formula  symmetry  case  functional  remark  result
wurtzite-derived zinc silicon nitride  -  Ni on the Si site (NiSi), 1 in 8  WC  -  net spin magnetisation per cell 2 μ_B; largest single-site spin moment (m_max) 1.128 μ_B
zinc telluride  P6422, no. 181  Mo on the Zn site (MoZn), 1 in 12  PBEsol+U  -  net spin magnetisation per cell 2.001 μ_B; largest single-site spin moment (m_max) 1.694 μ_B
full-Heusler Ba2AuSb (110)  -  14.3 Å film  DFT (PBEsol)  -  E_vac − E_CBM 2.7 eV
SbSe23Cl12  Cm, no. 8  -  optB88-vdW  -  calculated HOMO-LUMO gap 0.000 eV
Ta2W3  R-3m, no. 166  -  WC  -  density of states within about 0.4 eV of the Fermi energy 0.478 states/eV per atom
Ru5AuGa6  Immm, no. 71  -  TM  -  calculated E_g 0.0 eV
HfZrS2Te2  Cm, no. 8  -  r²SCAN+D3(BJ)  -  E_f -1.5 eV/atom
Mg2CdS2Se  Cmc21, no. 36  -  r²SCAN+D4  doubtful: it includes the strain energy of another functional's geometry  E_f -1.4 eV/atom
RbKMgH4  I4mm  (100) surface, 4.1 Å film  r²SCAN+rVV10  -  E_vac − E_CBM 0.4 eV
V6PtGa  Pm-3, no. 200  neutral Ga vacancy (Vac_Ga), 32-atom cell, from the pure elements  MS-PBEl  doubtful: it includes the strain energy of another functional's geometry  E_form 4.1 eV
SrAg2GaS4  -  (100) surface slab, about 10 Å thick (on the ordered crystal's own axes), with Se for the outermost S  HSE06 hybrid DFT  -  work function φ 6.3 eV
InGaB4As6  Cm  -  DFT (PBEsol)  doubtful: it relaxed to a cell whose proportions differ from the given one's by over 8%  longitudinal sound velocity v_l (polycrystalline) 6.025 km s⁻¹; speed of sound (shear waves, polycrystal) 3.635 km s⁻¹; Debye temperature from elastic wave velocities 466.6 K
Sc2S (10-10)  P63/mmc, no. 194  14.8 Å film  mBEEF  -  work function φ 2.8 eV
lanthanum tantalate (101)  I41/a, no. 88  9.7 Å film  HSE06 hybrid DFT  -  average nearest-neighbor distance ⟨d_NN⟩ 1.948 Å; slab thickness between the outermost nuclei 8.767 Å; min. internuclear distance 1.834 Å
MnIr2Co (100)  I-4m2, no. 119  7.3 Å film  DFT-LDA  -  magnetic moment 0.7 μB/atom
D03 Fe3Ga  -  Ge on the Ga site (GeGa), 1 in 8  PBEsol+DMFT  -  maximum long-time d-shell magnetic moment in the paramagnetic phase 2.375 μ_B; maximum equal-time d-shell moment 2.646 μ_B
Ca3LaSn12  P4/mmm, no. 123  -  SOGGA  -  density of states within about 0.4 eV of the Fermi energy 0.461 states/eV per atom
BaZnAl3  I4mm, no. 107  neutral Al vacancy (VAl) (4-fold site), 45-atom cell  r2SCAN meta-GGA  -  mean outward relaxation of the nearest neighbours around the defect 0.035 Å; maximum host-atom displacement 0.182 Å
Cs2NbSeCl5  I4mm  (100) surface, 7.3 Å film  r2SCAN meta-GGA  -  ionization potential (IP) 6.5 eV
SnGe5  P21/m, no. 11  Ga on the Sn site (GaSn), 1 in 8  r²SCAN+SOC  -  density of states within about 0.4 eV of the Fermi energy 0.105 states/eV per atom
BaYB12  P4/mmm, no. 123  neutral B vacancy (VB) (site 1 of 3), 28-atom cell, from the pure elements  SevenNet-l3i5 (machine-learned potential)  -  E_form 2.3 eV
Cd2ZnTe3  P1, no. 1  Cu on the Zn site (CuZn) (site 2 of 2), 1 in 4  r2SCAN meta-GGA  -  a 4.483 Å; unit cell dimension b 7.832 Å; c 11.99 Å; mean dopant-site bond length (CN = 4) 2.611 Å; atomic volume change ΔΩ/Ω_0 -1.307 %
Be4SeO7  R3, no. 146  -  DFT (PBEsol)  -  direction-averaged optical dielectric constant 4.870; zero-frequency electronic refractive index (directional average) 2.207; refractive index difference n_e − n_o -0.019
scheelite-type strontium chromate (001)  -  9.2 Å film  r²SCAN+rVV10  -  surface energy σ 0.6 J m-2
ScNiAl2  Cmcm  (001) surface, 16.6 Å film  r2SCAN meta-GGA  -  density of states within about 0.2 eV of the Fermi energy 0.474 states/eV per atom
Sr2GeO4  P21/c  -  MACE-MPA-0+D3(BJ) (machine-learned potential)  -  E_f -2.8 eV/atom
Ba2UMnO6  Fm-3m  neutral Mn vacancy, 40-atom cell  PBEsol+U+SOC  doubtful: the moment doesn't fit the electron count, so bands are partly filled on this k-mesh  net spin magnetisation per cell 11.93 μ_B; largest single-site spin moment (m_max) 3.244 μ_B; magnitude of the largest atomic orbital magnetic moment 1.490 μ_B
Cs2SrMnBr6  P-3m1  neutral Cs vacancy, 30-atom cell, from the pure elements  MACE-MPA-0 (machine-learned potential)  -  E_form 3.2 eV
Ba2Mg2As2O  I4/mmm, no. 139  -  r2SCAN meta-GGA  -  volume per atom 24 Å^3/atom
TiMn2Ga3  -  (100) surface slab, about 8 Å thick ({110} on the underlying tetragonal axes), with Sn for the outermost Ga  DFT (PBEsol)  -  density of states within about 0.2 eV of the Fermi energy 0.573 states/eV per atom; spin polarization around the Fermi energy 4.54 %; largest single-site spin moment (m_max) 2.820 μ_B
LaVNiP2  I-4m2  -  DFT (PBEsol)  without LO-TO splitting  highest optical phonon frequency at Γ 426 cm^-1
Al8As3PSb4  C2  -  HSE06 hybrid DFT  -  E_f -0.4 eV/atom